Calculated properties

| compound | space group | system | theory | remark | result |
|---|---|---|---|---|---|
| elementary step N(CH₃)₃* + * → CH₃N(CH₂)CH₃* + H* on Rh(111) | - | - | r2SCAN+rVV10//rev-vdW-DF2 | the same calculation in rev-vdW-DF2 missed its lab check; the slab's lower magnetic state isn't used | forward activation barrier from the adsorbed reactant 0.68 eV; transition-state energy referenced to the vapor-phase reactant -0.91 eV |
| single gas-phase pair of neutral In and Ta atoms | - | lowest state found, impact parameter b = 0, vs. Ecm | scalar-relativistic LDA | not checked against measurements | r_min at 300 eV 0.972 Å; r_min at 1000 eV 0.733 Å; r_min at 3000 eV 0.540 Å |
| transition state in the aqueous cleavage of the Si-O bond of Si(CH3)2(OH)-OH (a cluster model of a low-k organosilicate) by HF with H3O⁺ | - | 3 further explicit waters, etchant at 1 mol/L, its parts already together, direct path with no adduct; at this point: Si-F forms, Si-O breaks and 3 H transfers | B3LYP-D4/C-PCM | - | Si–O(leaving group) distance 1.817 Å; imaginary frequency (absolute value) 227 cm-1; Si···F distance for the bond being formed 2.289 Å; attack angle relative to the bond to the leaving group 173 ° |
| gas-phase reaction CoCp(C2Me2)(CO) → CoCp(CO) + butyne | - | C2Me2: 2-butyne, butyne: 2-butyne | CCSD(T)//PBE0-D3(BJ) | a large T1 diagnostic | bond dissociation enthalpy at 298 K 135.9 kJ mol⁻¹ |
| gas-phase reaction CH3CHCCCH2 → CH2CHCCCH2 + H | - | - | r2SCAN-D4//PBE0-D3(BJ) | - | reaction enthalpy at 298 K 307.0 kJ mol⁻¹ |
| D022 TaPd3 | I4/mmm | (100) top surface, current in that plane and perpendicular to [010], single crystal with fully diffuse surfaces | r2SCAN + a Boltzmann size-effect model | not checked against measurements; its bulk resistivity comes from a calculation that missed its lab check | electrical resistivity as a 5 nm thin film at 295 K 31.2 μΩ cm; electrical resistivity as a 10 nm thin film at 295 K 22.2 μΩ cm; electrical resistivity as a 20 nm thin film at 295 K 17.1 μΩ cm |
| vacancy of Se beside a vacancy of Se across the layer in free-standing monolayer GeSe (puckered) | - | - | HSE06 | the defect holds the carrier little better than the perfect sheet does; the same atoms are lower as another defect; an unsure charge correction; such values missed their lab check | trap level Et − Ev (−/2−) 1.94 eV; trap depth Ec − Et (−/2−) -0.03 eV; (-1/-2) transition level referenced to vacuum -3.17 eV |
| adsorbed niobium cluster of 4 atoms on single-layer MoS₂ | - | most stable configuration found, no reaction with the surface | PBEsol | the same calculation in r2SCAN+rVV10 missed its lab check; rests on an intact structure that is metastable against reacting with the surface; the program warned about an electronic state | cluster binding energy per atom with respect to atoms in vacuum (> 0 if bound) 5.28 eV |